DFT results

Task: estimate the optB88-vdW result for monoclinic O5TiW [Pm, #6] ((001) biaxial strain, ε = -2%).
Answer: average electron effective mass 0.63 m₀

Q: What does r2SCAN give for rhombohedral CdO3Sn [R32, #155] ((11-20) biaxial strain, ε = +3%)?
A: The average electron effective mass is 0.16 m₀.